Computed values

[r²SCAN+SOC] n-decane (C10H22): valence-band spin splitting = 0.00 meV, valence-band spin-splitting strength α_v = 0.00 eV Å, conduction band spin-splitting energy = 0.00 meV, k-linear conduction-band spin-splitting coefficient = 0.00 eV Å
[r²SCAN+SOC] BaLaCuTe3 (Pnma, no. 62): valence-band spin splitting = 0.00 meV, valence-band spin-splitting strength α_v = 0.00 eV Å, conduction band spin-splitting energy = 0.00 meV, k-linear conduction-band spin-splitting coefficient = 0.00 eV Å
[r²SCAN+SOC] C11H12Cl2 (P-1, no. 2): valence-band spin splitting = 0.00 meV, valence-band spin-splitting strength α_v = 0.00 eV Å, conduction band spin-splitting energy = 0.00 meV, k-linear conduction-band spin-splitting coefficient = 0.00 eV Å
[r²SCAN+SOC] C12H18N4NiO3 (P-1): valence-band spin splitting = 0.00 meV, valence-band spin-splitting strength α_v = 0.00 eV Å, conduction band spin-splitting energy = 0.00 meV, k-linear conduction-band spin-splitting coefficient = 0.00 eV Å
[r²SCAN+SOC] C10H24CdCl2N4S2 (P-1, no. 2): valence-band spin splitting = 0.00 meV, valence-band spin-splitting strength α_v = 0.00 eV Å, conduction band spin-splitting energy = 0.00 meV, k-linear conduction-band spin-splitting coefficient = 0.00 eV Å
[r²SCAN+SOC] BaTeS3 (Pna2_1, no. 33): valence-band spin splitting = 19 meV, valence-band spin-splitting strength α_v = 0.33 eV Å, conduction band spin-splitting energy = 54 meV, k-linear conduction-band spin-splitting coefficient = 0.73 eV Å
[r²SCAN+SOC] CsYMgSe3 (P2_1/m, no. 11): valence-band spin splitting = 0.00 meV, valence-band spin-splitting strength α_v = 0.00 eV Å, conduction band spin-splitting energy = 0.00 meV, k-linear conduction-band spin-splitting coefficient = 0.00 eV Å
[r²SCAN+SOC] BaHgGeSe4 (Ama2, no. 40): valence-band spin splitting = 0.00 meV, valence-band spin-splitting strength α_v = 0.09 eV Å, conduction band spin-splitting energy = 0.00 meV, k-linear conduction-band spin-splitting coefficient = 0.14 eV Å
[r²SCAN+SOC] Sr2CaTi3O9 (P4/mmm, no. 123): valence-band spin splitting = 0.00 meV, valence-band spin-splitting strength α_v = 0.00 eV Å, conduction band spin-splitting energy = 0.00 meV, k-linear conduction-band spin-splitting coefficient = 0.00 eV Å
[r²SCAN+SOC] K3La3ZrS8 (R-3m, no. 166): valence-band spin splitting = 0.00 meV, valence-band spin-splitting strength α_v = 0.00 eV Å, conduction band spin-splitting energy = 0.00 meV, k-linear conduction-band spin-splitting coefficient = 0.00 eV Å
[r²SCAN+SOC] KVO2(SO4)·3H2O (P2_1, no. 4): valence-band spin splitting = 3 meV, conduction band spin-splitting energy = 0.00 meV
[r²SCAN+SOC] C13H17NO2Se (P-1): valence-band spin splitting = 0.00 meV, valence-band spin-splitting strength α_v = 0.00 eV Å, conduction band spin-splitting energy = 0.00 meV, k-linear conduction-band spin-splitting coefficient = 0.00 eV Å